Simulation summary

Ta₃W (space group P4/mmm)
functional: r²SCAN+D3(BJ)-ATM+SOC
remark: doubtful
energy of mixing from W and Ta in the Im-3m structure: -38.40 meV/atom

Pd₂GeO₆, arsenic substitutional on oxygen (next to 2 Ge and 1 Pd) in a sheet, 1 in 30
functional: SCAN+rVV10
remark: doubtful: it includes the strain energy of another functional's geometry
substitution energy: 3.69 eV

CoCrAs₂ (space group Pmn2₁)
functional: r²SCAN+rVV10
magnetic moment: 0.84 μB per atom

Nb₂Ni₃Al (space group P6₃/mmc)
functional: r²SCAN+rVV10
density of states within about 0.4 eV of the Fermi level: 1.220 states/eV per atom

Ir₂Si (space group Pnma), aluminum substitutional on silicon, 1 in 8
functional: MS1
remark: doubtful: it includes the strain energy of another functional's geometry
substitution energy: -0.52 eV

CaNiGa₆ (space group P4/mmm), indium substitutional on gallium (9-fold site), 1 in 24
functional: r²SCAN+SOC
remark: doubtful: it includes the strain energy of another functional's geometry
substitution energy: 0.37 eV

Ce₂O₂S (space group P3̄m1), (112̄0) slab, 3.9 Å film
functional: PBEsol
magnetic moment: 0.40 μB per atom

Pd5HgSe (space group P4/mmm), neutral Pd interstitial, 28-atom cell
functional: HSE06
density of states within about 0.4 eV of the Fermi level: 0.338 states/eV per atom

ordered Hf₀.₈Ti₀.₂C (space group I4/m), tantalum substitutional on titanium, 1 in 4
functional: r2SCAN
lattice constant a: 7.257 Å
lattice constant c: 4.591 Å
mean distance from the doped site to its 6 nearest neighbours: 2.264 Å
change in volume per atom: 0.231 %

HfZrMnFe (space group F4̄3m), neutral zirconium on the iron site, 32-atom cell, from the pure elements
functional: PBEsol
formation energy: 1.66 eV

triclinic copper tungstate (space group P1̄), iridium substitutional on tungsten, 1 in 4
functional: PBEsol
remark: not the ground state; doubtful
substitution energy: 6.07 eV

BaCuSi (space group P2₁3), neutral silicon vacancy, 24-atom cell, from the pure elements
functional: rev-vdW-DF2
remark: doubtful: it includes the strain energy of another functional's geometry
formation energy: 1.32 eV

CsLiHgF₆ (space group P312)
functional: r2SCAN
remark: without LO-TO splitting
highest zone-center phonon: 462 cm⁻¹

V₅Mo₂, (100) slab, about 9 Å thick ({332} on the underlying cubic axes), with Cr for the outermost V
functional: HISS
work function: 4.25 eV

Cu₂SiTe₃ (space group Fdd2), (010) slab, 12.5 Å film
functional: PBEsol
electron affinity: 4.87 eV

CsAc₂F₇ (space group Cmmm)
functional: PET-MAD-S 1.6 (machine-learned potential)
lowest optical phonon at the zone centre (negative if imaginary): -48.01 cm⁻¹